* SiO2/Si(001), Si dangling bond (backed by three Si, a model of the Pb1 centre) with added O (charge 0; spin moment 1 μB; 0.6 Å into the Si from the interface; nearest its centre are O at 0.8 Å, Si at 0.8 Å and Si at 2.3 Å) in a stack: PBEsol on HSE06 geometries (remark: atoms' shifts narrowly missed their lab check; one small model of the interface; the defect has rebonded away from its first site) initial-state shift in the 2p binding energy of one silicon atom caused by the defect centered 3.6 Å away -0.01 eV, initial-state shift in the 1s binding energy of one oxygen atom caused by the defect centered 3.7 Å away -0.01 eV, initial-state Si 2p core-level shift (CLS) in binding energy due to the defect for a single atom at 3.8 Å from its centre (lower in value of 2 inequivalent sites there) -0.18 eV, defect-induced ΔEB(Si 2p) (initial state, one atom 3.8 Å from the defect center, higher of 2 distinct values there) 0.02 eV, initial-state shift in the 1s binding energy of one oxygen atom caused by the defect centered 3.8 Å away 0.05 eV, initial-state shift in the 2p binding energy of one silicon atom caused by the defect centered 3.9 Å away -0.15 eV